{"formula": "Sn₂Pb₂Se₂TeS", "sg": "P4/mmm, No. 123", "case": "superlattice period 3 + 3", "xc": "PET-OMat-S (machine-learned potential)", "atomic volume [Å3/atom]": 29.8}